Crystal	Symmetry	System	Method	Result
Na2HgBrCl3	Amm2	-	PET-OMAD-S+D3(BJ) (machine-learned potential)	shear sound speed (polycrystalline) 1.607 km/s; Debye temperature from elastic constants 184.6 K
MnP-type PdSi	Pnma	-1% biaxial strain in the (001) plane	HSE06	frequency of the lowest Γ-point optical mode (negative values denote imaginary frequencies) 95.07 cm^-1